First-principles data

| Crystal | Symmetry | Case | Functional | Average electron effective mass [m₀] | expt. |
|---|---|---|---|---|---|
| trigonal InAl₂P₂As | P3m1 | shear strain of +2.25% between the [11̄00] and [112̄0] directions | LDA | 0.34 | - |
| BiPSeTe₂ | - | free-standing 2D crystal | LDA | 0.09 | - |
| hexagonal silicon(IV) oxide | P6₂22 | +2% (0001) biaxial strain, out-of-plane dimension fixed | GLLB-SC | 0.55 | SiO2 (amorphous): electron mass = 0.5 m_e (film, tunnelling effective mass, thermally grown thin oxide, Fowler-Nordheim tunnelling) |
| tetragonal CaFCl | P4/nmm | under biaxial strain of -0.75% in the (001) plane | optB88-vdW | 0.76 | - |
| orthorhombic LiC | Immm | under biaxial strain of +2% in the (001) plane | PBE | 0.62 | - |
| zinc-blende GaP | F-43m | -2% biaxial strain in the (110) plane | GLLB-SC | 0.38 | unstrained GaP (zincblende, F-43m): electron mass = 0.35 m_e (X minimum) |
| MgGeSi2O7 | C2 | - | PBEsol | 0.44 | - |
| orthorhombic Cd₃ZnS₃Se | Ima2 | - | PBEsol | 0.11 | - |
| W₂SSe₃ | - | free-standing 2D crystal, uniaxially strained in-plane by +3%, normal to a shortest lattice vector | PW91 | 0.32 | - |
| tetragonal MgZn₅O₆ | P4̄m2 | - | PBE | 0.17 | - |
| trigonal ZrSiC₂ | P3m1 | - | LDA | 0.70 | - |
| Cu2GaAlO4 | P-3m1 | - | PBEsol | 0.55 | - |
| titanium(IV) oxide(B) | C2/m | - | r2SCAN | 2.11 | TiO2 (anatase, I41/amd): electron mass = 1 m_e (approximate) |
| rhombohedral lunar caustic | R3m | constrained to the KNO₃ lattice | PBE | 0.66 | - |
| Sn2TiGeS4Se4 | C2 | on the lattice of Sn2SiGeS4Se4 | PBEsol | 0.84 | - |
| B4N3P | Cm | +0.75% biaxial strain in the (001) plane | PBEsol | 0.43 | - |
| trigonal MgCdZn₂O₄ | P3m1 | under biaxial strain of -1% in the (112̄0) plane | PBE | 0.19 | - |
| orthorhombic InGaN₂ | Pmn2₁ | - | GLLB-SC | 0.09 | - |
| hexagonal GaBNP | P6̄m2 | under biaxial strain of -0.5% in the (0001) plane | r2SCAN+rVV10 | 0.24 | - |
| SnAl2HfO6 | P4/mmm | - | RPBE | 0.50 | - |
| orthorhombic MgSn₃O₄ | Amm2 | - | rev-vdW-DF2 | 0.33 | - |
| rhombohedral Cd₃BeS₃Se | R3m | - | PBEsol | 0.16 | - |
| rock-salt rubidium iodide | Fm3̄m | - | AM05 | 0.35 | electron mass = 0.72 m_e (polaron mass, cyclotron resonance) |
| In2AlAs3 | C222 | - | PBEsol | 0.03 | - |